First-principles data

Crystal; Space group; Case; Method; Result
La2Sn2O5; Pnma, No. 62; -; r2SCAN+rVV10; "calculated density 6.37 g/cc; signed distance to the hull of all other phases (positive above) 52 meV per atom; energy of cohesion 6.04 eV per atom"
CuAl2SiTe6; P2/m, No. 10; non-spin-polarized; r2SCAN+rVV10; "calculated density 5.00 g/cc; energy of cohesion 3.44 eV per atom"
Cu2PdGeO5; P-1, No. 2; -; r2SCAN+U; "calculated density 6.71 g/cc; signed distance to the hull of all other phases (positive above) 20 meV per atom"
BaSbTe3; P21/m; -; r2SCAN meta-GGA; "calculated density 5.77 g/cc; energy of cohesion 3.17 eV per atom; total DOS at the Fermi energy 0.187 per eV per atom"
Ge3Sb4; P2/m, No. 10; non-spin-polarized; r2SCAN+rVV10; "calculated density 5.84 g/cc; energy of cohesion 3.29 eV per atom; total DOS at the Fermi energy 0.077 per eV per atom"
FeGa2Al; P63/mmc, No. 194; -; r2SCAN meta-GGA; "calculated density 6.44 g/cc; signed distance to the hull of all other phases (positive above) 153 meV per atom; energy of cohesion 3.48 eV per atom; total DOS at the Fermi energy 0.31 per eV per atom"
Sr3RhO5; P-1; -; r2SCAN meta-GGA; "calculated density 5.66 g/cc; signed distance to the hull of all other phases (positive above) 19 meV per atom; energy of cohesion 5.16 eV per atom; total DOS at the Fermi energy 0.23 per eV per atom"
ordered InTe0.5S2.5; Cm, No. 8; -; r2SCAN+rVV10; "calculated density 4.44 g/cc; signed distance to the hull of all other phases (positive above) 35 meV per atom; energy of cohesion 3.35 eV per atom"
Mn2SiN3; Cmc21; -; r2SCAN meta-GGA; "calculated density 4.64 g/cc; signed distance to the hull of all other phases (positive above) 86 meV per atom; energy of cohesion 5.06 eV per atom; total DOS at the Fermi energy 0.12 per eV per atom"
Nb4Ge3; C2/c, No. 15; -; r2SCAN meta-GGA; "calculated density 8.37 g/cc; signed distance to the hull of all other phases (positive above) 25 meV per atom; energy of cohesion 5.83 eV per atom; total DOS at the Fermi energy 0.57 per eV per atom"
Ti2CrSn4; P21/m, No. 11; non-spin-polarized; r2SCAN meta-GGA; "calculated density 7.38 g/cc; energy of cohesion 3.72 eV per atom; total DOS at the Fermi energy 0.612 per eV per atom"
Ni3Pd4Zn; P4/mmm, No. 123; -; DFT (PBEsol); "calculated density 10.75 g/cc; total DOS at the Fermi energy 1.48 per eV per atom"